C₆H₃I₂NTe₃ [P1̄, #2]
functional: optB88-vdW
density of states within about 0.4 eV of the Fermi energy: 0.123 states/eV per atom

VMoSiC₃ [P3m1, #156]
functional: PBEsol
density of states within about 0.4 eV of the Fermi energy: 0.593 states/eV per atom
near-EF spin polarization: 3.70 %
largest atomic spin magnetic moment: 0.162 Bohr magnetons